Calculated properties

compound	space group	case	experimental value	method	remark	result
stannite Cu2HgSiTe4	#121	-	-	GGA-PBE	doubtful: the gap is so narrow that the bands may be crossed or inverted	computed Eg^dir 0.085 eV
GaAlNAs	#156	+2.4% [11-20] uniaxial strain	-	r2SCAN+rVV10	-	density of states within about 0.2 eV of the Fermi energy 0.075 states/eV per atom
Li2TaAsO6	#148	-	-	MACE-MPA-0 (machine-learned potential)	-	cell volume per atom 10.0 Å³/atom
intermetallic MnPd	#166	-	MnPd (CuAuI type, P4/mmm): ordered moment = 4.4 μB (for Mn, 298 K, neutron diffraction)	GGA-PBE	not the ground state	density of states within about 0.2 eV of the Fermi energy 0.728 states/eV per atom; average vF 4.827 10⁵ m/s; spin polarization near the Fermi level -55.15 %; highest spin moment of any atom 3.773 μB